DFT results

- B2 Be1 Ta1 [Cmcm]: r²SCAN energy of formation -0.5 eV/atom
- C2 Nb2 V1 [R3m]: r²SCAN energy of formation -0.6 eV/atom
- Cu1 Li4 O4 Zn1 [Pmm2]: r²SCAN energy of formation -1.6 eV/atom
- TaCo3B2 [P6/mmm]: GGA-PBE energy of formation -0.4 eV/atom
- As4 K1 Sr3 V1 [R3m]: GGA-PBE energy of formation -0.8 eV/atom
- Ba2HgCdTe4 [I-42m]: HSE calculated band gap 1.5 eV
- Sr2Hg2Te3F2 [I-4m2]: r²SCAN net moment 0.0 μB/atom
- SiB5C [C2/m]: GGA-PBE volume 9 Å³/atom
- KSrP [P63/mmc]: r²SCAN energy of formation -0.6 eV/atom
- Nd(OH)$_{3}$·2H$_{2}$O [Pnma]: r2SCAN+rVV10 energy of formation -1.6 eV/atom
- B2 PrHg: GGA-PBE (remark: 4f moments left out) net moment 0.2 μB/atom
- AlPNCl5 [P-1]: r2SCAN+D4 density 1.96 g/cm³, energy above competing phases 47 meV/atom; vs lab value: AlPNCl5 (phase not stated): density 1.91 g/cm³ (single crystal, triclinic, X-ray density)
- N2S3Cl2 [P21]: r2SCAN+rVV10 net moment 0.0 μB/atom
- wolframite-type GaTaO4 [P2/c]: DD-RSH-CAM with spin-orbit coupling calculated excess of the least direct gap over the band gap by DD-RSH-CAM 0.20 eV
- Li4GeO4 [Pc]: r²SCAN energy of formation -2.0 eV/atom
- Cr1 Cu1 K1 Se3 [Cmcm]: GGA-PBE density 4.69 g/cm³, energy above competing phases 29 meV/atom, cohesive energy 3.33 eV/atom, states at Fermi level 0.51 per eV per atom
- NiO(OH) [Pmn21]: r2SCAN+U largest atomic moment 1.17 μB, magnetisation 0.39 T, size of the spin polarisation at Fermi level 100 %, lead of parallel spins over the best other order 56 meV per magnetic atom
- Na2Ca2Cu5O10 [C2/m]: r²SCAN largest atomic moment 0.18 μB, magnetisation 0.05 T, size of the spin polarisation at Fermi level 78 %, lead of parallel spins over the best other order 6 meV per magnetic atom
- Na1 O6 U1 V1 [P3]: HSE calculated least direct gap 3.20 eV
- K1 Lu1 O2 [R$\bar{3}$m]: r2SCAN+rVV10 volume 15 Å³/atom
- Fe1 Mn1 O3 [P$\bar{1}$], start: HSE06: DFT (HSE06) band gap of the HSE06 run from which G0W0 starts 2.00 eV
- K3NiF6 [P21/c]: r2SCAN+U calculated band gap 1.2 eV
- B6 Ta2 U1 [P6/mmm]: r²SCAN energy of formation -0.8 eV/atom
- B6 Ni3 Pt6 Sr2 [P6/mmm]: r²SCAN volume 14 Å³/atom
- Be1 K2 S2 [P2$_{1}$/c]: r²SCAN volume 25 Å³/atom
- hexagonal dipalladium silicide: r²SCAN density 9.45 g/cm³, energy above competing phases -115 meV/atom, cohesive energy 4.97 eV/atom, states at Fermi level 0.19 per eV per atom; vs lab value: density 9.46 g/cm³ (hexagonal, large cell)
- rock-salt aluminium nitride: HSE calculated band gap 6.1 eV; vs lab value: AlN (hexagonal): band gap 6.2 eV (300 K, direct)
- barium hydride iodide [P4/nmm]: r²SCAN net moment 0.0 μB/atom
- caesium hexafluoroarsenate [R$\bar{3}$]: DD-r2SCANH with spin-orbit coupling calculated band gap 12.3 eV
- Sr2SbI [R-3m]: r²SCAN volume 40 Å³/atom
- Li8 Si1 Sn1 [I4$_{1}$/a]: r²SCAN volume 17 Å³/atom
- As1 K1 Sn1 [P6$_{3}$mc]: r²SCAN energy of formation -0.5 eV/atom